- GaN, Ga$_\text{N}$ defect, total magnetic moment 2 μB for q = 0 and 1 μB for q = -1: HISS mass-weighted atomic displacement between the relaxed 0 and -1 charge states 1.76 amu^½ Å, ΔR$_{max}$ between charge states 0 and -1 0.11 angstrom
- 4H-SiC, Ni$_\text{Si}$ defect, at the h site of Si, total magnetic moment 1 μ_B for q = +1 and 2 μ_B for q = 0: DFT-r2SCAN mass-weighted atomic displacement between the relaxed +1 and 0 charge states 0.80 amu^½ Å, ΔR$_{max}$ between charge states +1 and 0 0.07 angstrom
- low quartz (SiO$_{2}$), As$_\text{Si}$ defect, total magnetic moment 1 μB for q = 0 and 0 μB for q = -1: DFT-HSE06 (remark: one charge is never the lowest (negative U)) mass-weighted atomic displacement between the relaxed 0 and -1 charge states 3.13 amu^½ Å, ΔR$_{max}$ between charge states 0 and -1 0.24 angstrom
- InGaZnO$_{4}$ (space group P2/m), (Si$_\text{Ga}$ + V$_\text{O}$) complex, cations ordered, O site, first shell of 2 Ga + 2 Zn with mean distance 1.99 Å, m$_{tot}$ = 1 μB at q = +2 and 0 μB at q = +1, metastable (not lowest-energy) state at q = +2: HISS (remark: one charge is never the lowest (negative U); the pair isn't bound at some charges) mass-weighted atomic displacement between the relaxed +2 and +1 charge states 5.26 amu^½ Å, ΔR$_{max}$ between charge states +2 and +1 0.33 angstrom
- diamond-cubic Ge (space group Fd-3m), Cu on Ge's site, net spin 1 μB at charge 0 and 2 μB at charge -1: DFT-HSE06 (remark: the spin is unsure) mass-weighted atomic displacement between the relaxed 0 and -1 charge states 2.65 amu^½ Å, ΔR$_{max}$ between charge states 0 and -1 0.10 angstrom
- hexagonal La$_{2}$O$_{3}$ (space group P-3m1), Mn$_\text{La}$ defect, total magnetic moment 4 μB for q = 0 and 5 μB for q = -1: DFT-r2SCAN mass-weighted atomic displacement between the relaxed 0 and -1 charge states 8.73 amu^½ Å, ΔR$_{max}$ between charge states 0 and -1 0.81 angstrom
- monoclinic ZrO$_{2}$, Ge$_\text{Zr}$ defect, total magnetic moment 1 μB for q = +1 and 0 μB for q = 0: DD-r²SCAN mass-weighted atomic displacement between the relaxed +1 and 0 charge states 2.48 amu^½ Å, ΔR$_{max}$ between charge states +1 and 0 0.13 angstrom
- HfSiO$_{4}$ (space group I4$_{1}$/amd), V$_\text{Si}$ defect, total magnetic moment 1 μB for q = -3 and 0 μB for q = -4, metastable configuration at q = -4: HISS (remark: one charge is never the lowest (negative U)) mass-weighted atomic displacement between the relaxed -3 and -4 charge states 4.65 amu^½ Å, ΔR$_{max}$ between charge states -3 and -4 0.28 angstrom
- AlN, Ru$_\text{Al}$ defect, total magnetic moment 2 μB for q = -1 and 3 μB for q = -2: HISS (remark: the spin is unsure) mass-weighted atomic displacement between the relaxed -1 and -2 charge states 4.59 amu^½ Å, ΔR$_{max}$ between charge states -1 and -2 0.44 angstrom
- beta-Ga$_{2}$O$_{3}$ (space group C2/m), Ni$_\text{Ga}$ defect, 6-fold O-coordinated Ga site, mean distance 2.00 Å, total magnetic moment 0 μB for q = +1 and 1 μB for q = 0: DFT-r2SCAN mass-weighted atomic displacement between the relaxed +1 and 0 charge states 1.60 amu^½ Å, ΔR$_{max}$ between charge states +1 and 0 0.16 angstrom
- interstitial oxygen near the interface between amorphous Al$_{2}$O$_{3}$ and the underlying amorphous InGa$_{3}$Zn$_{2}$O$_{8}$, 1.2 Å into the amorphous Al2O3 from interface 2, bonded to 1 Ga + 1 O + 1 Zn at charge +2, bonded to 2 Al + 1 Zn at charge -2: DFT-HSE06 (remark: one site in one model; the glass itself may hold the carrier; its depth differs with its charge; this method missed its lab check; includes rebonding) ΔQ between the relaxed geometries of charge states +2 and +1 7.5 amu^½ Å
- Si, Ag$_\text{Si}$ defect, total magnetic moment 1 μB for q = 0 and 2 μB for q = -1: DFT-r2SCAN (remark: the spin is unsure) mass-weighted atomic displacement between the relaxed 0 and -1 charge states 1.34 amu^½ Å, ΔR$_{max}$ between charge states 0 and -1 0.09 angstrom
- beta-Si$_{3}$N$_{4}$, Cd$_\text{Si}$ defect, total magnetic moment 1 μB for q = +1 and 2 μB for q = 0: DFT-HSE06 (remark: the spin is unsure) mass-weighted atomic displacement between the relaxed +1 and 0 charge states 4.44 amu^½ Å, ΔR$_{max}$ between charge states +1 and 0 0.79 angstrom
- m-HfO$_{2}$, Mo$_\text{Hf}$ defect, total magnetic moment 0 μB for q = +2 and 1 μB for q = +1: DFT-r2SCAN mass-weighted atomic displacement between the relaxed +2 and +1 charge states 1.64 amu^½ Å, ΔR$_{max}$ between charge states +2 and +1 0.12 angstrom
- H interstitial near the interfaces of a HfO$_{2}$/SiO$_{2}$/Si(110) gate stack, 2.7 Å into the amorphous SiO2 from interface 3, the second interface of SiO2 with HfO2, bonded to 1 O at charge +1, bonded to 1 Hf at charge -1: DFT-HSE06 (remark: one site in one model; its depth differs with its charge; this method missed its lab check; includes rebonding) ΔQ between the relaxed geometries of charge states +1 and -1 11.9 amu^½ Å
- HfZrO4 (space group Pc), Co on Hf's site, net spin 3 μB at charge -2 and 2 μB at charge -3: HISS mass-weighted atomic displacement between the relaxed -2 and -3 charge states 3.75 amu^½ Å, ΔR$_{max}$ between charge states -2 and -3 0.39 angstrom
- an O vacancy near the interface of orthorhombic Hf0.5Zr0.5O2(100) on amorphous SiO2, 0.3 Å into the orthorhombic Hf0.5Zr0.5O2 from interface 1, at a site bonded to 1 Hf + 1 Si + 1 Zr: DFT-HSE06 (remark: one site in one model; this method missed its lab check; includes rebonding) ΔQ between the relaxed geometries of charge states +2 and 0 13.4 amu^½ Å
- interstitial oxygen near the interface between amorphous HfO$_{2}$ and the underlying amorphous InGaZnO$_{4}$, in amorphous HfO$_{2}$, 3.9 Å away from interface 1, relaxed coordination 3 × Hf + 1 × O in charge state +2 and 3 × Hf in charge state -2: DFT-HSE06 (remark: one site in one model; not converged with the cell's size; this method missed its lab check; includes rebonding) ΔQ between the relaxed geometries of charge states +2 and +1 11.7 amu^½ Å
- alpha-Al$_{2}$O$_{3}$ (space group R-3c), Ru$_\text{i}$ defect, total magnetic moment 1 μB for q = +1 and 2 μB for q = 0: DFT-HSE06 (remark: the spin is unsure) mass-weighted atomic displacement between the relaxed +1 and 0 charge states 1.60 amu^½ Å, ΔR$_{max}$ between charge states +1 and 0 0.14 angstrom
- O vacancy in the vicinity of the a-InGaZn$_{4}$O$_{7}$/a-Al$_{2}$O$_{3}$ interface, site in the amorphous Al$_{2}$O$_{3}$ film, 0.2 Å off interface 1, bonds to 1 aluminum, 1 gallium and 2 zinc: DFT-HSE06 (remark: one site in one model; one charge is only metastable; a nearby site is lower; a lower state of another sort isn't counted; not converged with the cell's size; a lower structure may be missing; this method missed its lab check; includes rebonding) ΔQ between the relaxed geometries of charge states +2 and 0 19.1 amu^½ Å
- normal Si-Si bond in the near-interface region of SiO$_{2}$ on (001)-oriented Si (model 2), Si side of interface 1, 1.9 Å in, 2×O + 2×Si bonding: DFT-HSE06 (remark: one site in one model; one charge is only metastable; this method missed its lab check; includes rebonding) ΔQ between the relaxed geometries of charge states +2 and 0 13.3 amu^½ Å
- an O vacancy near the interface of amorphous Al2O3 on amorphous InGaZnO4, 2.0 Å into the amorphous Al2O3 from interface 1, at a site bonded to 2 Al + 1 In: DFT-HSE06 (remark: one site in one model; one charge is only metastable; a lower structure may be missing; this method missed its lab check; includes rebonding) ΔQ between the relaxed geometries of charge states +2 and 0 21.3 amu^½ Å
- C interstitial near the SiO$_{2}$/4H-SiC(11-20) interface, 0.9 Å into the amorphous SiO2 from interface 1, bonded to 1 C + 1 O at charge +2, bonded to 1 O at charge -2: DFT-HSE06 (remark: one site in one model; includes a wider rearrangement of the stack; the defect moves or rebonds away from this site; this method missed its lab check; includes rebonding) ΔQ between the relaxed geometries of charge states +2 and 0 13.2 amu^½ Å
- zinc-blende SiGe, V$_\text{Si}$ defect, ordered-alloy cell, N↑ − N↓ equivalent to 2 μB with defect charge -2 and 1 μB with defect charge -3: DFT-HSE06 (remark: the spin is unsure) mass-weighted atomic displacement between the relaxed -2 and -3 charge states 2.44 amu^½ Å, ΔR$_{max}$ between charge states -2 and -3 0.13 angstrom
- interstitial hydrogen near the interface between amorphous Al$_{2}$O$_{3}$ and the underlying amorphous In$_{3}$GaZn$_{2}$O$_{8}$, within amorphous Al$_{2}$O$_{3}$, 3.2 Å off interface 1, attached to 1 O in charge state q = +1, to 2 Al and 1 Zn in charge state q = -1: DFT-HSE06 (remark: one site in one model; one charge is only metastable; its depth differs with its charge; this method missed its lab check; includes rebonding) ΔQ between the relaxed geometries of charge states +1 and -1 10.4 amu^½ Å
- interstitial H near the Si$_{0.75}$Ge$_{0.25}$/Si(001) interface, with the Si$_{0.75}$Ge$_{0.25}$ pseudomorphic, depth 4.1 Å in Si$_{0.75}$Ge$_{0.25}$ from interface 1, 1 Ge + 1 Si neighbours for q = +1, 1 Si for q = -1: DFT-HSE06 (remark: one site in one model; this method missed its lab check; includes rebonding) ΔQ between the relaxed geometries of charge states +1 and -1 7.0 amu^½ Å